Computed values

PBEsol+SOC gives ordered Hf$_{0.25}$Zr$_{0.75}$O$_{2}$ (P-4m2) (-2.4% equibiaxial strain in (001)) a harmonic average of the effective mass of holes over crystal directions of 1.129 m_0.
PBE predicts that Ni$_{3}$FeSi$_{2}$ (P-3m1) (P = 3 GPa) has a net magnetization of 0.2 μ_B/atom.
PBEsol gives Pt3Ta2Se8 (Pbam) a lattice parameter a of 10.85 angstrom, a b-axis length of 15.03 angstrom, a cell parameter along the c axis of 3.555 angstrom, a crystal density of 9.045 g cm⁻³, a mean nearest-neighbour (NN) spacing of 2.474 angstrom and a shortest Pt nearest-neighbour distance of 2.430 angstrom.
r2SCAN+rVV10 predicts that Al$_{2}$YLaO$_{6}$ (Imm2) (remark: doubtful: it includes the strain energy of another functional's geometry) has a ΔE$_{f}$ of -3.7 eV atom⁻¹.